Calculated properties

1. ScF₃(100) at its fivefold site, ligand transfer F* + AlCl(CH3)2 → CH3* + AlFCl(CH3), which hands CH3 to a top Sc atom (originally bonded to 5 F; already with 2 CH3 in place of as many F), surface unit cell of 1.62 nm²: RPBE//r²SCAN+rVV10 (remark: not checked against measurements; a ligand lies under the surface in that form) E_rxn for the most stable form of the surface found, isolated reactants to isolated products 1.02 eV
2. vacancy-compensated Ba-doped Hf₀.₅Zr₀.₅O₂ in the antipolar Pbca structure, 6.25% Ba on cation sites, 3.12% V_O on O sites, εxx = εyy = -2% referred to the polar phase's (111) plane, this phase's own lowest-energy orientation, one SQS realization, Hf₁₅Zr₁₅Ba₂O₆₂: r²SCAN+rVV10 (remark: not checked against measurements) smallest of the three pseudocubic lattice parameters 4.979 angstrom, intermediate pseudo-cubic cell parameter 5.103 angstrom, longest cell edge in the pseudocubic setting 5.259 angstrom
3. the gas-phase protolysis TaF3I2 + HI → TaF2I3 + HF: ωB97M-V//ωB97X-D3(BJ) (remark: this method missed its lab check on transition metals' reaction enthalpies) ΔH_rxn at 298 K 46.4 kJ mol⁻¹, reaction Gibbs free energy (T = 100 °C, p = 1 bar) 52.8 kJ mol⁻¹, reaction Gibbs free energy (T = 200 °C, p = 1 bar) 54.8 kJ mol⁻¹, reaction Gibbs free energy (T = 300 °C, p = 1 bar) 56.7 kJ mol⁻¹, reaction Gibbs free energy (T = 400 °C, p = 1 bar) 58.7 kJ mol⁻¹
4. aqueous cleavage of the Ga-O bond of Ga(OH)2(H2O)-OSn(OH)3 (a cluster model of an oxide of In, Ga, Zn or Sn, such as IGZO or ITO) by acid hydrolysis with H3O⁺, hydrolysis reaction, 3 additional explicit waters, etchant concentration 1 mol/L: LC-ωPBE-D3(BJ)/SMD//B3LYP-D4 (remark: this method missed its lab check; a structure keeps a stray imaginary mode; includes the metal's uptake of water; the metal may hold too few waters; forms with a further bridge, which can be much lower, were left out) ΔG(separated reactants → reactant complex) at 25 °C -68.5 kJ mol⁻¹
5. gaseous YMe, name: methylyttrium: G0W0@ωB97X-D3(BJ)//ωB97X-D3(BJ) (remark: not checked against measurements) vertical ionization energy from occupied level 1 (counted from the HOMO, degenerate levels as one) 6.0 eV, vertical ionization energy from occupied level 2 (counted from the HOMO, degenerate levels as one) 9.4 eV, vertical ionization energy from occupied level 3 (counted from the HOMO, degenerate levels as one) 13.4 eV, vertical ionization energy from occupied level 4 (counted from the HOMO, degenerate levels as one) 21.1 eV, vertical ionization energy from occupied level 5 (counted from the HOMO, degenerate levels as one) 33.3 eV
6. monoclinic HfO2 in P21/c, interstitial Ir, charge +2, spin 1/2, about Ci symmetry, nucleus: Hf with 7 O at 2.02 to 2.29 Å, 4.73 Å from the atom with the most spin, mean of 2 alike: HSE06 local spin population from Voronoi analysis 0.006 electrons, l = 1 component of the spin population in the atom's PAW sphere 0.001 electrons, integrated d spin density inside the atomic PAW sphere 0.006 electrons
7. amorphous Al₂O₃ capped with amorphous HfO₂, O atom (bonded to 4 Hf at 2.06 to 2.51 Å; 2.6 Å from the defect's centre; 4.3 Å into the amorphous HfO2 from the interface) at an O vacancy (charge -2; spin moment 2 μB; 5.1 Å into the amorphous HfO2 from the interface) in a stack: PBEsol ΔSCF on HSE06 geometries (remark: atoms' shifts narrowly missed their lab check; one small model of the interface; includes a wider rearrangement of the stack) initial-state O 1s CLS vs. the mean line of the defect-free a-HfO₂ interior -0.19 eV, ΔBE(O 1s), final-state component, w.r.t. avg. BE inside defect-free a-HfO₂ -0.14 eV
8. the gas-phase abstraction B(CH3)3 + F → B(CH2)(CH3)2 + HF: PBE0-D3(BJ)//ωB97X-D3(BJ) ΔH_rxn at 298 K -159.3 kJ mol⁻¹
9. wurtzite-type AlN with beryllium substituted on 25% and tin on 25% of the cation sites, 0 GPa, one Al₂₄Be₁₂Sn₁₂N₄₈ quasirandom supercell, spatially uniform +P to −P switching through P6_3/mmc: r²SCAN+rVV10 volume per cation at the transition state 21.16 Å3, transition-state c/a ratio 1.408, calculated Eg (at the transition state) 0.81 eV
10. O vacancy with added N near the amorphous HfO₂/amorphous InGa₃Zn₂O₈ interface, within non-crystalline HfO₂, 2.0 Å from interface no. 1: HSE06 (remark: one site in one model; the defect moves or rebonds away from this site; includes a wider rearrangement of the stack; this method missed its lab check) Fermi level above the amorphous InGa₃Zn₂O₈ VBM at which charge states +5 and +4 have equal formation energy 1.96 eV
11. perovskite SrZrO₃ with 1 Mg and 2 Ta both substituting for Zr per 8 formula units, most stable configuration found, fully relaxed, P-1 symmetry, pseudocubic a ≤ b ≤ c: PBEsol on r²SCAN+rVV10 geometries (remark: not checked against measurements) mean Sr Born charge Z* parallel to a 2.54 e, bb component of the Born effective charge tensor averaged over Sr sites 2.50 e, ⟨Z*cc⟩ of Sr 2.54 e, mean Mg Born charge Z* parallel to a 2.43 e, bb component of the Born effective charge tensor averaged over Mg sites 2.61 e, ⟨Z*cc⟩ of Mg 2.61 e
12. zinc-blende InP in F-43m, P-vacancy pair (P_In–V_In), charge 0, spin 1/2, about Cs symmetry, nucleus: P with 3 In at 2.55 to 2.56 Å, with the most spin: PBEsol on HSE06 geometries (remark: a lower, rearranged state exists; the isotropic part lacks core polarization; in a test radical the isotropic part was over 25% off the all-electron value) ³¹P Fermi contact hyperfine constant 231 MHz, ³¹P dipolar HFC A_dip (A∥ = A_iso + 2A_dip) 183 MHz
13. the aqueous conversion of [VO(C2H5O7P2)(OH)(H2O)2]²⁻ (distorted octahedral, doublet, ligand bound by 2 phosphoryl O, protonated at alcohol O and phosphoryl O) to [VO(C2H4O7P2)(H2O)2]²⁻ (trigonal bipyramidal, doublet, ligand bound by 2 phosphoryl O, protonated at alcohol O), balanced by liquid water; ligand, in any protonation state: 1-hydroxyethane-1,1-diphosphonate: ωB97M-V/SMD//B3LYP-D4 with no outer waters (remark: not checked against measurements) standard Gibbs energy difference (products − reactants) at 25 °C 15.0 kJ mol⁻¹
14. SiH3SiHSiH3 adsorbed on Si-terminated tetragonal WSi2(112) precovered with 4.8 CH3 per nm², 1.24 nm² cell: rev-vdW-DF2 (remark: the layer rearranges into a higher form than its reference, and a lower one may exist) q_ads (Bader) -0.07 e, change in work function due to adsorption 0.25 eV, highest-frequency harmonic mode of the adsorbate 2152 1/cm
15. corundum (Al₂O₃), C-Ge pair (C_O–Ge_Al), charge +1, spin 1, about C1 symmetry, nucleus: Al with 5 O at 1.82 to 2.04 Å and 1 C at 2.11 Å, 2.11 Å from the atom with the most spin: DD-PBE0 on HSE06 geometries (remark: the isotropic part lacks core polarization) ²⁷Al isotropic hyperfine coupling constant 16.1 MHz, ²⁷Al anisotropic hyperfine constant b (A∥ = a + 2b) 4.36 MHz
16. reaction SiHCl3* → SiCl3* + H* on Si-terminated CoSi2(111) precovered with 2.7 Me-amd per nm², 1.49 nm² cell, Me-amd: N,N'-dimethylacetamidinate: harmonic transition-state theory on optB88-vdW//rev-vdW-DF2 (remark: the same calculation in rev-vdW-DF2 missed its lab check on clean surfaces' barriers; the layer has a lower arrangement that the search missed; the barrier may be too low, as DFT didn't follow the whole path; may be too fast, as any rise to the separated fragments isn't counted) log10 of the forward rate coefficient in s⁻¹ at 200 °C 9.5, log10 of the forward rate coefficient in s⁻¹ at 300 °C 10.1, log10 of the forward rate coefficient in s⁻¹ at 400 °C 10.6, log10 of the reactive sticking probability at 300 °C, assuming no blocking by the layer -1.2
17. cubic Cu in Fm-3m, randomly distributed substitutional Ag on Cu sites, concentration of 5.8 per 100 host sites, no thermal vibrations, isotropic average: r²SCAN + Kubo-Greenwood on PBEsol geometries residual resistivity ρ0 0.48 uOhm cm, specific residual resistivity of the defects ρ0/c 0.083 μΩ cm per % of sites
18. a single N adatom on bare α-quartz SiO2(0001), closed by siloxane bridges: HSE06+D3(BJ)//r²SCAN+rVV10 (remark: not checked against measurements; the adatom is metastable, as it's lower once it enters or rearranges the surface) ΔE_ads from the free atom (negative = exothermic) -0.079 eV
19. cubic Pd in Fm-3m, migration of the Br interstitial: r²SCAN+rVV10 + harmonic transition-state theory on rescaled r²SCAN geometries and vibrations (remark: not checked against measurements; run without spin, though r2SCAN would give the crystal moments; the small cell strains the interstitial, raising its energy; the small cell strains the saddle, raising its energy; the barrier differs much at the rougher settings that chose the path; most of the impurity would be trapped at vacancies, so a measured diffusivity would be lower) log₁₀ D (D in m²/s) at 100 °C -12.0, log₁₀ D (D in m²/s) at 400 °C -9.2, log₁₀ D (D in m²/s) at 800 °C -7.9, activation energy for diffusion from the Arrhenius slope at 400 °C 0.46 eV, log10 of the diffusion pre-exponential factor D0 (m²/s) at 400 °C -5.8
20. breaking in water of the tungsten–oxygen bond of WO₂(OH)-OWO₂OH, a cluster mimicking WO₃, by NH₂OH binding through its own oxygen, 3 additional explicit waters, etchant concentration 1 mol L⁻¹, via initial coordination of the entering ligand to the metal, not the lowest route located: LC-ωPBE-D3(BJ)/SMD//B3LYP-D4 (remark: this method missed its lab check; the metal has fewer neighbors than in many solids, so may react far more easily than its film; the metal may hold too few waters; ωB97M-V's barriers on metals are below measured ones; forms with a further bridge, which can be much lower, were left out) effective activation Gibbs energy at 25 °C (maximum rise above the lowest preceding minimum, reactants included) 45.6 kJ mol⁻¹
21. diamond cubic Si in Fd-3m, Ga on Si's site next to interstitial Cr, charge +1, spin 2, about Cs symmetry, nucleus: Cr with 1 Ga at 2.46 Å and 9 Si at 2.52 to 2.82 Å, part of the defect and with the most spin: r²SCAN on HSE06 geometries (remark: transition-metal guests' couplings missed their lab check; the orbital term is left out, and may be large; in a test radical the isotropic part was over 25% off the all-electron value) A_iso(⁵³Cr) 6.92 MHz, anisotropic hyperfine constant b of ⁵³Cr (A∥ = a + 2b) -2.29 MHz
22. the reaction Al(CH3CH(CH2)CH3)(EtCp)* → Al(EtCp)* + CH3CH(CH2)CH3* on Al-terminated NiAl(100): r²SCAN+rVV10//rev-vdW-DF2 (remark: this method puts whole depositions too far uphill; an adsorbate's ring lies on the surface, and has nearly left its metal) ΔE of reaction with adsorbates at infinite separation -0.38 eV
23. h-BN in P63/mmc, B on N's site next to B on N's site, at the measured lattice, charge -1, spin 1/2, about Cs symmetry, nucleus: N with 3 B at 1.38 to 1.43 Å, 2.53 Å from the atom with the most spin: HSE06 smallest-magnitude principal value of the ¹⁴N hyperfine tensor -0.99 MHz, nitrogen-14 hyperfine interaction tensor eigenvalue with the middle absolute value -1.10 MHz, largest-magnitude principal value of the ¹⁴N hyperfine tensor -2.08 MHz, core contribution to A_iso(¹⁴N) 0.30 MHz
24. reactant complex of the gas-phase addition WOF4 + SiH3N(CH3)2 → W(N(CH3)2)(SiH3O)F4, total electron spin 0: PBE0-D3(BJ)//ωB97X-D3(BJ) (remark: not checked against measurements) enthalpy relative to the separated reactants at 298 K -53.0 kJ mol⁻¹